VOF3 [Pc], at 300 K / r2SCAN+rVV10 / frequency below which heat is carried (50%) 63 cm-1 / frequency below which heat is carried (90%) 380 cm-1
Ag$_2$Al$_2$GeO$_6$ [C2/m, no. 12], negative charge carriers (e⁻) / HSE06 with spin–orbit coupling / Seebeck coefficient at 600 K (doping 1e+18 per cm³) -508 μV/K / Seebeck coefficient at 600 K (doping 1e+19 per cm³) -312 μV/K / Seebeck coefficient at 600 K (doping 1e+20 per cm³) -136 μV/K
AgMg$_2$AlSe$_4$ [I-42m, no. 121], mobile holes (h⁺) / r2SCAN with spin–orbit coupling / highest power factor over relaxation time (300 K) 24 ×10¹⁰ W/(m K² s) / highest power factor over relaxation time (600 K) 30 ×10¹⁰ W/(m K² s) / highest power factor over relaxation time (900 K) 34 ×10¹⁰ W/(m K² s)
AgHg$_2$BS$_4$ [Pmn2$_1$, no. 31] / DFT-r2SCAN / highest phonon frequency 632 cm-1 / highest longitudinal phonon frequency at gamma 632 cm-1 / mean phonon frequency 224 cm-1 / Debye temperature of the mean phonon frequency 431 K / widest phonon gap 176 cm-1 / zero point energy 41.7 meV/atom
double perovskite CaFeTi$_2$O$_6$ / r2SCAN+U / volume 11 Å³/atom
Zr$_2$Co$_2$In [P4/mbm, no. 127] / DFT-r2SCAN / percent change of axes for 1 percent of volume (a) 0.30 / percent change of axes for 1 percent of volume (c) 0.41
LiH$_2$AsO$_4$ [Pna2$_1$, no. 33] / DFT-r2SCAN / strongest Raman line 819 cm-1 / strongest Raman line percent of area 13 / strongest Raman line efficiency 48 ×10⁻⁹ per cm per sr / total Raman efficiency 390 ×10⁻⁹ per cm per sr / mean electronic permittivity 2.40
Rh2ZrIn [I4/mmm] / DFT-r2SCAN / resistivity rise at 300 K 0.35 % per K / resistivity at 77 K 2.5 μΩ cm / resistivity of 8nm wire along best of three axes at 300 K 7.4 μΩ cm / current weighted mean free path at 300 K 13 nm / Drude lifetime at 300 K 17 fs / electronic thermal conductivity by Wiedemann Franz at 300 K 52 W/(m K)